- Ag at the Cu(111)/TaN(0001) coincidence interface with N-terminated WC-type TaN, areal solute density 1/0.66 nm⁻², commensurate 4:3 surface cells, θ = 30°, ε(TaN) = -0.6%, -0.6%: PBEsol (remark: the same calculation in r2SCAN missed its lab check; an idealized interface, with no sites tried inside the TaN; the fracture surfaces are metastable) effect of solute on work of separation, per solute atom, Rice-Wang (positive = cohesion-enhancing, negative = embrittling), TaN-side fracture surface carrying the solute 0.54 eV
- Si in Fd3̄m, #227, ordered alloy with C substituting for 1 of 8 Si atoms, neutral Si₇C supercell, space group P4̄3m, uniaxial tension along [111], all other stress components relaxed: r²SCAN E_strain at tensile strain ε = 12.5% 155.5 meV atom⁻¹, E_strain at tensile strain ε = 13.1% 167.8 meV atom⁻¹, E_strain at tensile strain ε = 13.8% 179.7 meV atom⁻¹, E_strain at tensile strain ε = 15% 202.2 meV atom⁻¹